Simulation summary

r²SCAN run on MgAg2In (space group Fm-3m) finished: interband ε2 at 0.5 eV = 32, interband ε2 at 0.75 eV = 6.4, interband ε2 at 1 eV = 2.1, interband ε2 at 1.25 eV = 2.1, interband ε2 at 1.5 eV = 9.2, interband ε2 at 2 eV = 31